orthorhombic GaNi3Si5 [Imm2] by DFT-PBEsol => net magnetic moment μ 0.00 μB/atom
rhombohedral Al3Be2As3Te2 [R3m] by DFT-r2SCAN => net magnetic moment μ 0.00 μB/atom
hexagonal Al12Fe4Zr3 [P63/mmc] by DFT-r2SCAN (remark: the magnetic order is undecided) => net magnetic moment μ 0.03 μB/atom
TmTi31C32 [C2/m] by DFT-r2SCAN (remark: 4f moments left out) => net magnetic moment μ 0.00 μB/atom
trigonal Hg17Te2 [P-3m1] by r²SCAN+rVV10 => net magnetic moment μ 0.00 μB/atom
hexagonal Mg2Ca3Te5 [P63/mmc] by r²SCAN+rVV10 => net magnetic moment μ 0.00 μB/atom
VMn4Co14 [P-1] by DFT-r2SCAN => net magnetic moment μ 2.03 μB/atom
Pt2Cu [P-3m1] by r²SCAN+D4 => net magnetic moment μ 0.00 μB/atom
tetragonal Bi7AlPd16 [I4mm] by DFT-r2SCAN => net magnetic moment μ 0.00 μB/atom
tetragonal Cu2Pt4Pd5Fe [P4/mmm] by DFT-r2SCAN => net magnetic moment μ 0.00 μB/atom
rhombohedral Ru3TaLa2 [R-3m] by r²SCAN+rVV10 (remark: the magnetic order is undecided) => net magnetic moment μ 0.09 μB/atom
monoclinic V6Sc4C9 [P2/m] by DFT-r2SCAN => net magnetic moment μ 0.00 μB/atom
Rb2TiCl4 [C2/c] by r²SCAN+U (remark: the magnetic order is undecided) => net magnetic moment μ 0.00 μB/atom
orthorhombic Cu2SrGeSe4 [Ama2] by r²SCAN+rVV10 => net magnetic moment μ 0.00 μB/atom
monoclinic Sr2CaB2O6 [C2/m] by DFT-HSE06 => net magnetic moment μ 0.00 μB/atom
orthorhombic PdTa11 [Cmmm] by DFT-r2SCAN => net magnetic moment μ 0.00 μB/atom